Simulation summary

Compound  Symmetry  System  Theory  Remark  Result
rhombohedral Sr$_{2}$FeAuO$_{6}$(11$\bar{2}$0) surface  No. 148  5.6 Å film  PBEsol  not the ground state  electron affinity 4.94 eV
Sc2PdAu  P4/mmm  -  HSE06  -  computed band gap 0.00 eV
monoclinic LaZnGa$_{3}$(001) surface  No. 11  17.1 Å film  PET-OMat-S (machine-learned potential)  -  surface energy 0.74 J/m2
orthorhombic MoPd$_{2}$Ge$_{3}$(110) surface  No. 26  10.0 Å film  PBEsol  -  surface energy 1.70 J/m2